crystal	symmetry	method	energy relative to the P31c structure [meV/atom]
willemite-II N4Si3	I-43d, #220	PW91	87.81